Computed values

[r2SCAN with half a core hole] non-crystalline In–Ga–Zn oxide with [In]:[Ga]:[Zn] = 3:1:2, O atom (neighbours Ga at 1.94 Å (which has 4 O), In at 2.22 Å (5 O), In at 2.22 Å (5 O), In at 2.30 Å (6 O); 1.67 Å from the defect) at an O vacancy (charge +2; the missing O was bonded to 2 In, 1 Ga and 1 Zn; nearest metals In at 2.0 Å, Ga at 2.1 Å, In at 2.6 Å, Zn at 2.8 Å and Zn at 3.2 Å) (remark: such values missed their lab check; a learned potential made the glass; includes a lasting rearrangement of the glass): shift of the onset of the O K-edge absorption (relative to the same atom without the defect) = 0.29 eV, shift of the centroid of the O K-edge absorption (relative to the same atom without the defect) = -0.46 eV
[r2SCAN with half a core hole] InGaZnO4 in a low-density amorphous state at 5.53 g/cm³, O atom (neighbours Ga at 1.87 Å (which has 4 O), Zn at 1.89 Å (4 O), In at 2.06 Å (5 O); 3.23 Å from the defect) at an O vacancy (charge 0; the missing O was bonded to 1 Ga and 3 Zn; nearest metals Zn at 1.7 Å, Ga at 1.8 Å, Zn at 2.2 Å, Zn at 3.3 Å and Zn at 3.5 Å) (remark: such values missed their lab check; a learned potential made the glass): shift of the onset of the O K-edge absorption (relative to the same atom without the defect) = -0.86 eV, shift of the centroid of the O K-edge absorption (relative to the same atom without the defect) = 0.11 eV
[r2SCAN with half a core hole] non-crystalline In–Ga–Zn oxide with [In]:[Ga]:[Zn] = 1:4:1, O atom (of those within 4 Å) whose 1s level changes most at an O vacancy (charge 0) (remark: such values missed their lab check; a learned potential made the glass; some sites may ionize in a larger cell; some sites include a lasting rearrangement of the glass): shift of the onset of the O K-edge absorption (relative to the same atom without the defect, mean over the 8 sites where it's bonded to 3 Ga) = -0.21 eV, shift of the onset of the O K-edge absorption (relative to the same atom without the defect, mean over the 8 sites where it's bonded to 1 In and 2 Ga) = -0.28 eV, shift of the onset of the O K-edge absorption (relative to the same atom without the defect, mean over the 3 sites where it's bonded to 1 In, 1 Ga and 1 Zn) = -0.42 eV, shift of the centroid of the O K-edge absorption (relative to the same atom without the defect, mean over 32 sites) = -0.13 eV, shift of the centroid of the O K-edge absorption (relative to the same atom without the defect, lowest of 32 sites) = -0.69 eV, shift of the centroid of the O K-edge absorption (relative to the same atom without the defect, highest of 32 sites) = 0.33 eV
[r2SCAN with a full core hole] non-crystalline In–Ga–Zn oxide with [In]:[Ga]:[Zn] = 3:1:1, O atom (of a hydroxyl; neighbours Zn at 1.94 Å (which has 4 O), In at 2.29 Å (5 O), In at 2.33 Å (6 O); H at 0.969 Å; 0.97 Å from the defect) at interstitial H (charge +1; as a hydroxyl; nearest metals Zn at 2.3 Å, Zn at 2.5 Å, In at 2.6 Å, In at 2.8 Å and In at 2.8 Å) (remark: such values missed their lab check; a learned potential made the glass; includes a lasting rearrangement of the glass): shift of the onset of the O K-edge absorption (relative to the same atom without the defect) = 1.25 eV, shift of the centroid of the O K-edge absorption (relative to the same atom without the defect) = 1.09 eV
[r2SCAN with half a core hole] amorphous In-Ga-Zn oxide (In:Ga:Zn = 1:1:2), O atom (of a hydroxyl; neighbours Ga at 1.93 Å (which has 4 O), Zn at 2.06 Å (4 O), In at 2.31 Å (6 O); H at 0.982 Å; 0.98 Å from the defect) at interstitial H (charge +1; as a hydroxyl; nearest metals Ga at 2.4 Å, Zn at 2.5 Å, Ga at 2.7 Å, Zn at 2.8 Å and In at 2.9 Å) (remark: such values missed their lab check; a learned potential made the glass): shift of the onset of the O K-edge absorption (relative to the same atom without the defect) = 2.31 eV, shift of the centroid of the O K-edge absorption (relative to the same atom without the defect) = 1.35 eV
[LAK with a full core hole on r2SCAN geometries] amorphous indium zinc oxide with an atomic In:Zn ratio of 1:3, O atom (neighbours Zn at 1.92 Å (which has 4 O), Zn at 1.93 Å (4 O), In at 2.06 Å (5 O), Zn at 2.32 Å (4 O); 3.52 Å from the defect) at an O vacancy (charge +2; the missing O was bonded to 2 In and 1 Zn; nearest metals In at 2.4 Å, In at 2.4 Å, Zn at 2.7 Å, Zn at 3.0 Å and Zn at 3.4 Å) (remark: such values missed their lab check; a learned potential made the glass): shift of the onset of the O K-edge absorption (relative to the same atom without the defect) = -0.18 eV, shift of the centroid of the O K-edge absorption (relative to the same atom without the defect) = 0.03 eV
[r2SCAN with a full core hole] amorphous In-Ga-Zn oxide (In:Ga:Zn = 5:1:3), O atom (neighbours Zn at 1.98 Å (which has 4 O), In at 2.19 Å (5 O), In at 2.30 Å (4 O), In at 2.34 Å (6 O); 3.65 Å from the defect) at an O vacancy (charge 0; the missing O was bonded to 2 In and 2 Zn; nearest metals Zn at 1.5 Å, In at 1.9 Å, In at 2.0 Å, Zn at 2.9 Å and Zn at 3.5 Å) (remark: such values missed their lab check; a learned potential made the glass; the structure isn't a minimum in HSE06): shift of the onset of the O K-edge absorption (relative to the same atom without the defect) = -0.22 eV, shift of the centroid of the O K-edge absorption (relative to the same atom without the defect) = 0.07 eV
[r2SCAN with half a core hole] amorphous gallium zinc oxide with an atomic Ga:Zn ratio of 2:1, O atom (of a hydroxyl; neighbours Ga at 1.95 Å (which has 5 O), Zn at 2.10 Å (4 O), Zn at 2.10 Å (5 O); H at 1.000 Å; 1.0 Å from the defect) at interstitial H (charge +1; as a hydroxyl; nearest metals Ga at 2.4 Å, Zn at 2.5 Å, Zn at 2.5 Å, Ga at 2.7 Å and Ga at 2.8 Å) (remark: such values missed their lab check; a learned potential made the glass): shift of the onset of the O K-edge absorption (relative to the same atom without the defect) = 2.13 eV, shift of the centroid of the O K-edge absorption (relative to the same atom without the defect) = 1.20 eV
[r2SCAN with half a core hole] amorphous In-Ga-Zn oxide (In:Ga:Zn = 3:2:1), O atom (neighbours Ga at 1.82 Å (which has 4 O), In at 2.13 Å (6 O), In at 2.19 Å (6 O); 3.36 Å from the defect) at an O vacancy (charge +2; the missing O was bonded to 1 In and 2 Ga; nearest metals In at 2.3 Å, Ga at 2.3 Å, Ga at 2.4 Å, In at 2.9 Å and In at 3.4 Å) (remark: such values missed their lab check; a learned potential made the glass; includes a lasting rearrangement of the glass): shift of the onset of the O K-edge absorption (relative to the same atom without the defect) = -0.58 eV, shift of the centroid of the O K-edge absorption (relative to the same atom without the defect) = 0.07 eV
[r2SCAN with half a core hole] amorphous In2O3, O atom (neighbours In at 2.11 Å (which has 6 O), In at 2.13 Å (6 O), In at 2.20 Å (5 O), In at 2.35 Å (6 O); 2.3 Å from the defect) at an O vacancy (charge +2; the missing O was bonded to 4 In; nearest metals In at 2.1 Å, In at 2.3 Å, In at 2.6 Å, In at 2.7 Å and In at 3.3 Å) (remark: such values missed their lab check; a learned potential made the glass): shift of the onset of the O K-edge absorption (relative to the same atom without the defect) = 0.07 eV, shift of the centroid of the O K-edge absorption (relative to the same atom without the defect) = 0.22 eV
[r2SCAN with a full core hole] non-crystalline In–Ga–Zn oxide with [In]:[Ga]:[Zn] = 5:1:6, O atom (neighbours In at 2.16 Å (which has 5 O), In at 2.16 Å (5 O), In at 2.26 Å (5 O), In at 2.27 Å (6 O); 2.71 Å from the defect) at an O vacancy (charge +2; the missing O was bonded to 3 In; nearest metals In at 2.1 Å, In at 2.3 Å, In at 2.4 Å, In at 3.0 Å and In at 3.2 Å) (remark: such values missed their lab check; a learned potential made the glass): shift of the onset of the O K-edge absorption (relative to the same atom without the defect) = -0.73 eV, shift of the centroid of the O K-edge absorption (relative to the same atom without the defect) = 0.17 eV
[r2SCAN with half a core hole] amorphous gallium zinc oxide with an atomic Ga:Zn ratio of 1:1, O atom (neighbours Ga at 1.83 Å (which has 4 O), Ga at 1.93 Å (4 O), Ga at 1.97 Å (4 O); 2.11 Å from the defect) at an O vacancy (charge +2; the missing O was bonded to 2 Ga and 1 Zn; nearest metals Ga at 1.8 Å, Zn at 2.5 Å, Ga at 2.6 Å, Ga at 2.7 Å and Ga at 3.4 Å) (remark: such values missed their lab check; a learned potential made the glass; includes a lasting rearrangement of the glass): shift of the onset of the O K-edge absorption (relative to the same atom without the defect) = 0.33 eV, shift of the centroid of the O K-edge absorption (relative to the same atom without the defect) = 0.08 eV
[r2SCAN with half a core hole] amorphous In-Ga oxide (In:Ga = 1:5), O atom (of a hydroxyl; neighbours Ga at 1.86 Å (which has 5 O), In at 2.26 Å (6 O); H at 0.982 Å; 0.98 Å from the defect) at interstitial H (charge +1; as a hydroxyl; nearest metals Ga at 2.3 Å, Ga at 2.5 Å, Ga at 2.7 Å, In at 2.9 Å and In at 3.1 Å) (remark: such values missed their lab check; a learned potential made the glass): shift of the onset of the O K-edge absorption (relative to the same atom without the defect) = 1.15 eV, shift of the centroid of the O K-edge absorption (relative to the same atom without the defect) = 1.32 eV
[r2SCAN with half a core hole] amorphous indium gallium oxide with an atomic In:Ga ratio of 1:2, O atom (neighbours Ga at 1.91 Å (which has 5 O), Ga at 1.93 Å (4 O), In at 2.21 Å (6 O), In at 2.35 Å (5 O); 2.06 Å from the defect) at an O vacancy (charge +2; the missing O was bonded to 1 In and 2 Ga; nearest metals In at 1.9 Å, Ga at 2.0 Å, Ga at 2.1 Å, In at 3.3 Å and In at 3.4 Å) (remark: such values missed their lab check; a learned potential made the glass; includes a lasting rearrangement of the glass): shift of the onset of the O K-edge absorption (relative to the same atom without the defect) = 0.05 eV, shift of the centroid of the O K-edge absorption (relative to the same atom without the defect) = -1.04 eV
[r2SCAN with a full core hole] non-crystalline In–Ga–Zn oxide with [In]:[Ga]:[Zn] = 10:1:1, O atom (neighbours In at 2.07 Å (which has 5 O), In at 2.18 Å (6 O), In at 2.18 Å (6 O); 1.93 Å from the defect) at an O vacancy (charge +2; the missing O was bonded to 4 In; nearest metals In at 2.1 Å, In at 2.2 Å, In at 2.5 Å, In at 2.7 Å and In at 3.0 Å) (remark: such values missed their lab check; a learned potential made the glass; includes a lasting rearrangement of the glass): shift of the onset of the O K-edge absorption (relative to the same atom without the defect) = -0.33 eV, shift of the centroid of the O K-edge absorption (relative to the same atom without the defect) = 0.01 eV
[LAK with a full core hole on r2SCAN geometries] non-crystalline In–Ga–Zn oxide with [In]:[Ga]:[Zn] = 2:1:1, O atom (of a hydroxyl; neighbours Zn at 2.08 Å (which has 4 O), In at 2.17 Å (6 O), Zn at 2.21 Å (6 O); H at 0.972 Å; 0.97 Å from the defect) at interstitial H (charge +1; as a hydroxyl; nearest metals Zn at 2.5 Å, In at 2.6 Å, Zn at 2.7 Å, Ga at 2.9 Å and Zn at 2.9 Å) (remark: such values missed their lab check; a learned potential made the glass; includes a lasting rearrangement of the glass): shift of the onset of the O K-edge absorption (relative to the same atom without the defect) = 1.50 eV, shift of the centroid of the O K-edge absorption (relative to the same atom without the defect) = 0.84 eV